DFT results

r2SCAN ΔSCF on r2SCAN+rVV10 geometries run on OH-terminated amorphous InGaZnO4 (6.9 OH nm⁻²), surface O atom (bonded to Ga, and to W of the adsorbate; 0.5 Å below the adsorbate-free surface's top heavy atom) beside the adsorbed product of the step O-H* + WF6 → O-WF5* + HF, adsorbate coverage of 0.86 per nm² (remark: its lab check passed, but had no case like this; one small patch, and a learned potential made the glass; the surface is metastable, as it has a lower form; the product may have lower forms) finished: O 1s XPS peak position on a binding-energy scale zeroed at the adsorbate-free surface's vacuum level and calibrated with one measured line = 536.63 eV, O 1s binding energy shift relative to the substrate peak = 2.08 eV, O 1s initial-state shift vs. the substrate line = 1.71 eV, final-state relaxation term in BE(O 1s) − BE(substrate O 1s) = 0.37 eV
r2SCAN+rVV10 run on Hf(MeCp)2Me(OMe) adsorbed on Si0.5Ge0.5(100)-(2×1), with one H on each dimer atom, associative (non-dissociative) adsorption at 0.41 nm⁻² (remark: one random arrangement of the alloy) finished: nearest nonbonded approach of adsorbate Hf to surface H = 3.47 Å, maximum adsorption-induced Hf–C bond length change = 0.047 Å, largest change in C–C bond distance upon adsorption = -0.013 Å
ωB97M-V//ωB97X-D3(BJ) run on gaseous GaH2(C2H4), name: (ethylene)dihydridogallium (remark: not checked against measurements) finished: adiabatic electron affinity Eea = 1.25 eV
binary-encounter-Bethe (BEB) theory on Hartree-Fock orbitals with an ωB97M-V threshold run on gaseous CaF, name: calcium monofluoride (remark: not checked against measurements) finished: electron-impact TICS at 8 eV = 1.45 Å², electron-impact TICS at 10 eV = 2.40 Å², electron-impact TICS at 12 eV = 3.02 Å², electron-impact TICS at 15 eV = 3.61 Å², electron-impact TICS at 20 eV = 4.42 Å², electron-impact TICS at 30 eV = 5.09 Å²
transition-state theory with Eckart tunneling on ωB97M-V//ωB97X-D3(BJ) run on ligand-exchange pathway from RhCl(CO)2 + SiH(CH3)3 to RhH(CO)2 + SiCl(CH3)3 in the gas phase (remark: not checked against measurements; overstated, as the saddle lies below the reactants) finished: log10 of the ratio of reaction rate to collision rate at 100 °C in the high-pressure limit = 0.0, log10 of the ratio of reaction rate to collision rate at 200 °C in the high-pressure limit = -0.3, log10 of the ratio of reaction rate to collision rate at 300 °C in the high-pressure limit = -1.1, log10 of the ratio of reaction rate to collision rate at 400 °C in the high-pressure limit = -1.7
r2SCAN+rVV10 run on wurtzite ZnO doped with Ti (2.08% of cation sites), charge-compensated by cation vacancies (2.08% of cation sites), fully relaxed, single Zn46TiO48 SQS finished: unit-cell volume per cation site = 23.45 Å³, c/a ratio = 1.609, mean wurtzite internal parameter u = 0.3802
HSE06-D3(BJ)//r2SCAN+rVV10 run on Si(111) surface with each topmost Si atom bonded to one H atom, etch step (*Si)GeHCl2 + HCl(g) → *SiH + GeHCl3(g) (HCl breaking the last Ge-Si back bond), computational cell spanning 1.15 nm² in the surface plane (remark: not checked against measurements) finished: energy change on adsorption of the intact reactant (negative if bound) = -0.27 eV, net energy change from isolated reactants to isolated products = 0.20 eV, energy change on forming the adsorbed products from the separated reactants = -0.19 eV, energy required to desorb the volatile reaction product = 0.39 eV
PBEsol on HSE06 geometries run on quartz (SiO2) (#154), vanadium-on-Si substitution, charge -1, spin 1, about C2 symmetry, nucleus: Si with 4 O at 1.58 to 1.63 Å, 3.16 Å from the atom with the most spin, mean of 2 alike, the lower in isotropic coupling's size of 2 such finished: spin density integrated over the atom's Voronoi cell = 0.006 electrons
PBEsol (partly with r2SCAN force constants) + T-matrix and Boltzmann transport run on zinc-blende InP (F-43m), interstitial Cu, charge +1, no free-carrier scattering, 1e20 defects/cm³ (remark: the same calculation in r2SCAN missed its lab check on dopants that give free carriers; the defect's scattering is probably a little low; rough, as an atom is too loosely held to be harmonic) finished: lattice thermal conductivity at room temperature with defect scattering from force-constant changes only (defect mass neglected) = 22.4 W/m-K
r2SCAN+rVV10 run on a free-standing (001) film of 4 cation layers cut from monoclinic (P21/c) Hf0.5Zr0.5O2, Hf and Zr in alternate planes, in-plane lattice relaxed, with areas as cut, bare (remark: not checked against measurements) finished: E_rel of the parent crystal (reference: bulk monoclinic P21/c) = 0.4 meV per cation
r2SCAN meta-GGA run on cubic Sc2O3 (#206), S-on-O substitution (S_O) finished: nearest-neighbour S–O distance, charge state +6 = 1.50 Å, S dopant offset from the lattice site at q = +6 = 1.77 Å, nearest-neighbour S–O distance, charge state +4 = 1.61 Å, S dopant offset from the lattice site at q = +4 = 1.82 Å, nearest-neighbour S–O distance, charge state +2 = 1.69 Å, S dopant offset from the lattice site at q = +2 = 0.78 Å
rev-vdW-DF2 run on cyclo[CCCH(O)CHCH] adsorbed on Ru(10-15) finished: shortest O–Ru bond length between adsorbate and surface = 2.02 Å, shortest C–Ru bond length between adsorbate and surface = 2.01 Å, O–C bond distance in the adsorbate = 1.44 Å, d_max(C-H) within the adsorbate = 1.11 Å, max. C-C bond length (adsorbate) = 1.54 Å
r2SCAN+rVV10 run on bare GaN(10-10) (remark: a thin slab's edges, which may be those of its other face) finished: valence band maximum relative to the vacuum level = -5.87 eV, conduction band minimum relative to the vacuum level = -3.90 eV
rev-vdW-DF2 on r2SCAN+rVV10 geometries run on amorphous Si40O40N18C10H14 cell representing SiOCN with 11 at.% H, one Ne atom, bottleneck geometry for a single cell: centre to nearest atom of the empty glass 1.73 Å, ring composition 7 Si, 2 N and 5 O, shortest guest–glass separation Ne···O 2.31 Å (remark: not checked against measurements; the glass is a bond-switching model) finished: ETS − E_gas for permeation (TS: highest point of the easiest path through the glass, gas: free-gas reference state) = 1.19 eV, diffusion energy barrier ΔE_diff (top of the easiest pathway through the glass, with the lowest-energy site as zero) = 1.29 eV
rev-vdW-DF2 run on C2H5/W(110), 1.14 nm² of surface per periodic cell (remark: a forced packing, past saturation) finished: E_form per adsorbate (mean, 9.7 nm⁻², reference states CH4(g), H2(g)) = 1.60 eV, E_form per adsorbate (mean, 10.5 nm⁻², reference states CH4(g), H2(g)) = 1.88 eV
r2SCAN on r2SCAN+rVV10 geometries run on adsorbate-free Co(0001), surface Co atom (bonded to H and 9 Co, and to 2 B of the adsorbate; level with the adsorbate-free surface's top heavy atom) beside reacted B2H6 (split into B2H5 (on Co) and H (on Co)), adsorbate coverage of 1.19 per nm² (remark: other products may be lower) finished: net Bader charge of the cobalt atom in the ground state = 0.05 e, Bader atomic charge q(Co) in the core-hole final state, hole charge counted = -0.05 e, Co atomic spin moment (ground state) = 1.43 Bohr magnetons, local spin moment of Co in the presence of the core hole = 0.24 Bohr magnetons
r2SCAN meta-GGA run on amorphous Ga-Zn oxide (Ga:Zn = 5:1), O atom (bonded to 2 Ga and 1 Zn; 3.61 Å from the defect) at an O vacancy (charge +2; the missing O was bonded to 2 Ga and 1 Zn; nearest metals Ga at 2.0 Å, Zn at 2.4 Å, Ga at 2.9 Å, Ga at 3.0 Å and Ga at 3.1 Å) (remark: not checked against measurements; a learned potential made the glass; includes a lasting rearrangement of the glass; without the cell's charged background, about 0.2 eV higher per unit of positive charge; with the core hole its sign may differ) finished: initial-state contribution to the O 1s binding energy shift from the average over O atoms in the defect-free film = 0.33 eV, initial-state contribution to the O 1s binding energy shift, referenced to the same atom with no defect present = -0.01 eV
PBE0-D3(BJ)/SMD//B3LYP-D4 run on aqueous-phase Si–O bond scission in the SiO2 cluster model Si(OH)F2-OSiH3 by HO2⁻ without O–O cleavage in the anion, 3 additional explicit H₂O, etchant at 1 mol L⁻¹, associative reaction path (remark: this method missed its lab check) finished: Gibbs free energy of activation ΔG‡ at 25 °C for the greatest climb from the reactants or any previously reached minimum (whether or not on the path) = 83.7 kJ/mol, log10 k (Eyring, per bond, k in s⁻¹, 25 °C, 1 M etchant) = -1.9
ωB97M-V/SMD//B3LYP-D4 with 12 explicit outer waters run on [Cr(OH)3(H2O)3] dissolved in water, octahedral coordination, spin quartet finished: ⟨Σq_IAO⟩ of the outer waters = -0.12 e
r2SCAN meta-GGA run on amorphous In-Ga-Zn oxide (In:Ga:Zn = 4:2:3), O atom (bonded to 2 In and 1 Ga; 3.41 Å from the defect) at an O vacancy holding one H (charge +1; as H on metal; the missing O was bonded to 3 In; nearest metals In at 2.0 Å, In at 2.5 Å, Zn at 2.8 Å, In at 2.9 Å and In at 3.3 Å) (remark: such values missed their lab check; a learned potential made the glass) finished: ¹⁷O quadrupole coupling C_Q (eQV_zz/h) = 3.32 MHz, electric field gradient asymmetry parameter = 0.20
r2SCAN ΔSCF on r2SCAN+rVV10 geometries run on hydroxylated m-HfO2(-111) with terminal and bridging OH coverages of 2.3 and 2.3 nm⁻², Cl atom (in Cl2Hf; bonded to Hf) of the adsorbed product of the step O-H* + O-HfCl3* → (O)2HfCl2* + HCl (earlier: HfCl4 binds at O-H and loses Cl as HCl), adsorbate coverage of 0.76 per nm² (remark: not checked against measurements; the product may have lower forms) finished: Cl 2p3/2 CLS vs. Hf-bonded Cl in gas-phase HfCl4 = -1.88 eV, Cl 2p3/2 CLS in the initial-state approximation, relative to Cl bonded to Hf in isolated HfCl4 molecules = -1.01 eV, final-state effect on the Cl 2p3/2 core-electron binding energy shift from Cl bonded to Hf in gaseous HfCl4 = -0.87 eV
optB88-vdW//rev-vdW-DF2 run on the reaction Mo(CO)6* → Mo(CO)5* + CO* on Mo(111) (remark: this method puts whole depositions too far uphill) finished: ΔE_rxn (species adsorbed separately) = -0.95 eV
rev-vdW-DF2 with HSE06 band edges run on 2H-MoSe2 (P63/mmc), interstitial As, with the pure elements as reservoirs (remark: a lower state may be missing; not checked against measurements) finished: midgap formation energy = 3.57 eV, ground-state defect charge for EF − EV = Eg/2 = -1 e
LDA on r2SCAN+rVV10 geometries run on 180° ferroelectric domain wall lying in the (11-20) plane of wurtzite SiC, armchair-type inversion domain boundary, (0001) biaxial strain +2% (remark: not checked against measurements) finished: domain wall energy per unit area = 505.6 mJ/m², domain-wall motion barrier per unit wall area = 510.7 mJ/m²
r2SCAN+rVV10 run on clean copper (111) surface, reaction C6H4N3* + H2 → benzotriazole + H* at a full inhibitor layer of benzotriazole (bound by benzotriazole → C6H4N3* + ½ H2; 4.7 per nm²), cell footprint 1.48 nm² (remark: this method missed its lab check on layers' densities and losses; other bonds change too) finished: E(separated products) − E(separated reactants) = 0.99 eV, reaction energy for desorption of the gaseous product = 1.47 eV
PBE0-D3(BJ)/SMD//B3LYP-D4 run on aqueous Si–Si bond cleavage in Si(OH)3-SiH3 (a cluster model of silicon) by H2O with the assistance of HF, 3 additional explicit H₂O, etchant at 1 mol L⁻¹, associative reaction path (remark: this method missed its lab check; the change with temperature is unreliable) finished: log10 k (Eyring, per bond, k in s⁻¹, 80 °C, 1 M etchant) = -3.9
rev-vdW-DF2//PBE0-D3(BJ) run on gas-phase reaction MoOCl → MoCl + O (remark: not checked against measurements) finished: molar enthalpy of reaction at 298 K = 681.0 kJ/mol
RPBE//r2SCAN+rVV10 run on (10-14)-oriented MgCl2 surface, ligand transfer Cl* + Sn(acac)2 → acac* + SnCl(acac), which hands acac to a top Mg atom (originally bonded to 5 Cl), simulation cell with a 1.56 nm² cross-section parallel to the surface (remark: not checked against measurements) finished: energy of adsorption before the reaction step (negative if bound) = -0.18 eV, energy of reaction between the separated reactants and the separated products = -0.43 eV, energy of the adsorbed product state with respect to the separated reactants = 0.60 eV, desorption energy of the gaseous reaction product = -1.04 eV
rev-vdW-DF2 run on AbbA CaB stacking configuration of the parallel CdBr2-on-InSe bilayer, bottom-up stacking notation, uppercase anions, strained into a commensurate 1×1 cell (remark: not checked against measurements) finished: change in electrostatic potential from the bottom vacuum to the top vacuum = 74.8 mV, ω_shear (rigid layers) = 13.1 1/cm, interlayer breathing mode frequency in the rigid-layer approximation = 24.1 1/cm
B2GP-PLYP-D3(BJ)//ωB97X-D3(BJ) run on gas-phase dissociative ionization e⁻ + MoMeF5 → MoMeF4⁺ + F + 2 e⁻ (remark: not checked against measurements; a ground state's spin is unsure) finished: thermochemical threshold Eth(0 K) = 12.45 eV
RPBE on rescaled rev-vdW-DF2 geometries run on Hf in place of one Ru atom 1.3 Å below the Al-terminated RuAl(100) surface (remark: the same calculation in rev-vdW-DF2 missed its lab check on pure metals) finished: Hf-for-Ru substitution energy vs. solid hafnium and ruthenium = 1.19 eV, energy of segregation from the corresponding site 4.3 Å deep to this site (negative if favorable) = 1.04 eV
GGA-PBEsol run on CsCl-type NiAl, Ru-on-Al substitution (Ru_Al) (remark: not checked against measurements) finished: isotropic elastic dipole (positive for lattice expansion) = 1.4 eV